First-principles data

| formula | space group | case | method | remark | result |
|---|---|---|---|---|---|
| the gas-phase dissociation GeF2(OH)2 → GeF2(OH) + OH | - | - | ωB97M-V//ωB97X-D3(BJ) | not checked against measurements | bond dissociation energy at 0 K 4.37 eV |
| clean silicon (100) with p(2×2) buckled dimers versus amorphous SiO2 with OH groups at a density of 4.1 nm⁻² | - | initial uptake of Ge2H6 with no inhibitor, precursor partial pressure 10 Pa | transition-state theory on optB88-vdW//r²SCAN+rVV10 (no better than guessing on published processes) | r2SCAN+rVV10 missed its lab check on sticking probabilities; first steps on ideal surfaces, not a film's selectivity; one patch of a glass that a learned potential made; the slab has a lower form; this approach missed its lab check on selectivity | log10 of the uptake rate on bare Si over that on SiO2 (400 °C) 11.4; log10 of the uptake rate on bare Si over that on SiO2 (500 °C) 9.9 |
| reduced-density amorphous InGaZnO4 (ρ = 4.75 g cm⁻³) | - | O atom (bonded to 2 In and 1 Zn; 2.93 Å from the defect) at interstitial H (charge +1; as a hydroxyl; nearest metals In at 2.5 Å, In at 2.5 Å, Zn at 2.6 Å, In at 2.7 Å and In at 2.7 Å) | HSE06 on r²SCAN geometries | such values missed their lab check; a learned potential made the glass | quadrupole coupling C_Q of ¹⁷O 5.15 MHz |
| complex of added H and an N dangling bond (two Si nearest neighbors) in the vicinity of the Si2N2O/Si(001) interface | - | at a depth of 4.7 Å in amorphous Si2N2O from interface 2 | r2SCAN | one site in one model; a lower structure may be missing; not checked against measurements | binding energy (positive if bound) relative to a free H atom (Fermi level at the VBM of Si) 4.49 eV; binding energy (positive if bound) relative to a free H atom (Fermi level at mid-gap of Si) 4.11 eV; binding energy (positive if bound) relative to a free H atom (Fermi level at the CBM of Si) 3.73 eV |
| amorphous 1:4:1 indium-gallium-zinc oxide | - | O atom (bonded to 2 In, 1 Ga and 1 Zn; 3.58 Å from the defect) at an O vacancy holding one H (charge +1; as H on metal; the missing O was bonded to 1 In and 2 Ga; nearest metals Ga at 1.7 Å, Ga at 1.9 Å, In at 2.2 Å, Ga at 3.4 Å and In at 3.4 Å) | r2SCAN | such values missed their lab check; a learned potential made the glass | quadrupole coupling C_Q of ¹⁷O -3.61 MHz; field-gradient asymmetry η 0.70 |
| B-Y co-doped wurtzite AlN with 12.5% B and 12.5% Y on the cation sites | - | unstressed, one Al36B6Y6N48 SQS, uniform polarity inversion across the flat-layer hexagonal state | r²SCAN+rVV10 | not checked against measurements | switching barrier 277.4 meV per formula unit; energy of the reversed state relative to the start, with the dopants left in place -18.1 meV per formula unit |
| amorphous 1:2:1 indium-gallium-zinc oxide | - | Ga atom (bonded to 4 O; 3.73 Å from the defect) at interstitial H (charge -1; as H on metal; nearest metals Zn at 1.8 Å, In at 1.9 Å, Zn at 2.8 Å, Ga at 3.0 Å and Zn at 3.2 Å) | HSE06 on r²SCAN geometries | such values missed their lab check; a learned potential made the glass; usually not the lowest form at this charge; includes a lasting rearrangement of the glass | quadrupole coupling C_Q of ⁷¹Ga 18.9 MHz |
| adsorbate-free m-ZrO2(-111) | - | reaction Zr* + SiCl4(g) → [1 Si in Zr's place]* + ZrCl4(g) at a top Zr atom (originally bonded to 6 O), 1.33 nm^2 surface supercell | RPBE//r²SCAN+rVV10 | not checked against measurements | reaction energy of the conversion 0.36 eV |
| amorphous InZnO_x (In/Zn = 1/2) | - | O atom (bonded to 2 In and 2 Zn; 2.57 Å from the defect) at an O vacancy holding one H (charge +1; as H on metal; the missing O was bonded to 1 In and 2 Zn; nearest metals Zn at 1.9 Å, In at 2.0 Å, Zn at 2.0 Å, In at 3.2 Å and Zn at 3.3 Å) | HSE06 on r²SCAN geometries | such values missed their lab check; a learned potential made the glass | quadrupole coupling C_Q of ¹⁷O 2.19 MHz |
| α-cristobalite SiO2(101) with 4.9 single silanols per nm² | - | N atom (in C6H16MoN3; bonded to 2 C and Mo) of the adsorbed product of the step O-Mo(NtBu)2(NMe2)* → O-Mo(NtBu)(NMe2)(NH)* + Me2C=CH2 (earlier: Mo(NtBu)2(NMe2)2 binds at O-H and loses NMe2 as HNMe2), coverage 0.61 per nm² | r²SCAN ΔSCF on r²SCAN+rVV10 geometries | its lab check passed, but had no case like this; the product may have lower forms | core-level N 1s binding energy (from the vacuum level of the adsorbate-free surface, calibrated to one measured line) 404.14 eV |
| gaseous Ru(OMe)3⁻ | - | anion of: trimethoxoruthenium | ωB97M-V//ωB97X-D3(BJ) | a ground state's spin is unsure | ground-state spin multiplicity 3 |
| reaction MoH(NH3)Cp2* → MoH(NH2)Cp2* + H* on Mo/N-terminated β-Mo2N(001) | - | - | r²SCAN+rVV10//rev-vdW-DF2 | this method puts whole depositions too far uphill | reaction energy (each species adsorbed separately) -0.70 eV |
| H2S adsorption on Si(100)-2×1 with a single Br on each atom of every dimer | - | molecular adsorbate, areal density 0.85 nm⁻² | CCSD(T)-corrected RPA+rSE//r²SCAN+rVV10 | not checked against measurements | adsorption energy (negative if bound) -0.20 eV |
| pair of neutral Mo and Os atoms in vacuum | - | pair potential normalized to the Coulomb repulsion of the bare nuclei, lowest electronic state obtained | scalar-relativistic r²SCAN | not checked against measurements | screening function (0.35 Å apart) 0.0812; screening function (0.4 Å apart) 0.0636; screening function (0.45 Å apart) 0.0499; screening function (0.5 Å apart) 0.0391; screening function (0.6 Å apart) 0.0251; screening function (0.7 Å apart) 0.0168 |
| the reaction CoCl2* + H* → CoCl* + HCl* on Co(0001) | - | - | optB88-vdW//rev-vdW-DF2 | this method puts whole depositions too far uphill | reaction energy (each species adsorbed separately) 1.82 eV |
| the gas-phase dissociation HiPr-amd⁺ → iPr-amd⁺ (rearranged) + H | - | parent molecule: N,N'-diisopropylacetamidine | ωB97M-V//ωB97X-D3(BJ) | not checked against measurements | dissociation energy at 0 K 1.97 eV |
| AlH(CH3)2F on Al-terminated Al3Ti(110) | - | - | optB88-vdW//rev-vdW-DF2 | the same calculation in rev-vdW-DF2 missed its lab check | formation energy (against Al(s), CH4(g), HF(g) and H2(g)) -1.91 eV |
| shorted metal-ferroelectric-metal structure of Pca2_1 ZrO2(001) with W(110) as top and bottom electrodes | - | 6-cation-plane slab, tungsten in the bcc structure strained in plane to fit the ferroelectric, abrupt interfaces, no domain walls, polarization taken relative to the cubic CaF2-type phase | LDA on r²SCAN+rVV10 geometries | not checked against measurements; the film is so thin that its interfaces distort its middle | out-of-plane electric field in the film (negative if it opposes the polarization) 1.0 MV/cm |
| amorphous In-Ga-Zn oxide (In:Ga:Zn = 1:3:2) | - | O atom (of a hydroxyl; neighbours Ga at 1.89 Å (which has 4 O), Zn at 2.10 Å (4 O); H at 0.970 Å; 0.97 Å from the defect) at interstitial H (charge +1; as a hydroxyl; nearest metals Ga at 2.3 Å, Zn at 2.4 Å, Ga at 3.3 Å, Zn at 3.3 Å and Zn at 3.4 Å) | LAK ΔSCF on r²SCAN geometries | a learned potential made the glass; without the cell's charged background, about 0.2 eV higher per unit of positive charge | core-level O 1s binding-energy shift (relative to its element's mean in the defect-free film) 1.95 eV |
| Si–Sn bond cleavage in SiF3-SnH3 (a cluster model of SiGeSn) by HF in aqueous solution | - | associative attack at 1 molar etchant, with 3 more water molecules included explicitly | LC-ωPBE-D3(BJ)/SMD//B3LYP-D4 | this method missed its lab check; the change with temperature is unreliable | log10 of the Eyring rate per bond in s⁻¹ (80 °C, 1 mol/L of etchant) -0.7 |
| gaseous 2-C5F8 | - | name: octafluoro-2-pentyne | ωB97X-D3(BJ) | - | zero-point energy 1.430 eV |
| aq. reaction producing GeH4 + GeH2F(OH) from H2O + GeH2F(GeH3) | - | undissociated species, c = 1 mol/L, pure H2O as implicit solvent only | ωB97M-V/SMD//B3LYP-D4 | checked against only a few measurements | Gibbs energy of reaction at 25 °C -16.2 kJ/mol; electronic energy of reaction -1.9 kJ/mol |
| unsupported 8-cation-layer HfO2 (112) slab cleaved from the tetragonal P42/nmc phase | - | indexed in a 3.6 × 3.6 × 5.2 Å basis, double-sided H2O adsorption, 1 per side per 36 Å² cell | r²SCAN on r²SCAN+rVV10 geometries | not checked against measurements; it may have no barrier to the lower form; only metastable | energy relative to the bulk monoclinic (P21/c) phase and free H2O at 0 K 338.4 meV per cation |
| cassiterite (tin(IV) oxide) | - | iron in an interstitial position | HSE06 | a lower state may be missing; less sure for a partly filled d or f shell; the host's gap may be too narrow; this method missed its lab check | transition level above valence band (+3/+2) 1.42 eV; transition level below conduction band (+3/+2) 1.44 eV |
| RhB | P63/mmc | (10-10) top surface, current along [-12-10], single crystal with fully diffuse surfaces | r²SCAN + a Boltzmann size-effect model | not checked against measurements; its bulk resistivity comes from a calculation that missed its lab check | thin-film resistivity at 295 K (5 nm thick) 24.5 μΩ cm; thin-film resistivity at 295 K (10 nm thick) 17.8 μΩ cm; thin-film resistivity at 295 K (20 nm thick) 13.6 μΩ cm |
| corundum (aluminum(III) oxide) | - | nitrogen in an interstitial position, charge +1, spin 1, about C1 symmetry, nucleus: Al with 6 O at 1.79 to 1.99 Å, 2.4 Å from the atom with the most spin | HSE06 | a lower, rearranged state exists; the ground state is unsure; the isotropic part lacks core polarization | isotropic ²⁷Al hyperfine coupling a 11.0 MHz; axial ²⁷Al hyperfine coupling b (A∥ = a + 2b) 2.11 MHz |
| wurtzite GaN | P63mc | interstitial Ru, net spin 1 μB at charge +1 and 0 μB at charge 0, in a metastable form at charge +1 | DD-r²SCAN | one charge is never the lowest (negative U); the spin is unsure; such values missed their lab check | emission width at 0 K (electron capture at charge +1) 0.41 eV; emission width at 0 K (hole capture at charge 0) 0.40 eV |
| amorphous Ga-Zn oxide (Ga:Zn = 2:1) | - | O atom (of a hydroxyl; neighbours Ga at 1.86 Å (which has 4 O), Zn at 1.93 Å (4 O); H at 1.001 Å; 1.0 Å from the defect) at interstitial H (charge +1; as a hydroxyl; nearest metals Zn at 2.3 Å, Ga at 2.4 Å, Zn at 2.6 Å, Zn at 2.8 Å and Ga at 3.1 Å) | r²SCAN ΔSCF | a learned potential made the glass; without the cell's charged background, about 0.2 eV higher per unit of positive charge | core-level O 1s binding-energy shift (relative to its element's mean in the defect-free film) 1.01 eV |
| a Ga dangling bond (backed by three N) near the interface of SiO2 on the polar faces of Al0.25Ga0.75N | - | 0.6 Å into the Al0.25Ga0.75N from interface 1, the metal face, (0001), of Al0.25Ga0.75N against SiO2, total charge 0, reaction: Ga• + HF → Ga-F + H | r²SCAN+rVV10 | one path at one site in one model; the released atom ends up bonded, not free; an end point may not be fully relaxed; the path dips below its end; not checked against measurements | reaction energy (final less initial state) -1.07 eV |
| bare TiN(100) facet | - | reaction MoCl5 → MoCl4* + Cl* (dissociative adsorption), periodic surface cell, 1.16 nm² | r²SCAN+rVV10 | its electronic state is in doubt | Mo-Cl distance at the transition state (a bond that the reaction breaks) 3.46 Å; lower bound on the transition state's imaginary frequency 64 cm-1 |
| zinc-blende boron monoarsenide | - | cobalt in an interstitial position | HSE06 | a lower state may be missing; this method missed its lab check | highest stable charge 1 e; lowest stable charge 0.00 e |
| GaAs | F-43m | As vacancy at the Ga core of the 30° Shockley partial, Burgers vector 1/6⟨112⟩, line along ⟨110⟩, glide plane (111), core structure: glide set, with its core atoms paired along the line, one defect per 16.0 Å of line | dielectric-dependent r²SCAN hybrid on r²SCAN geometries | the same calculation in r2SCAN missed its lab check in Si; includes the potential of a charged line, which depends on the cell | binding energy to the dislocation (positive if they attract, charge +1) 1.15 eV |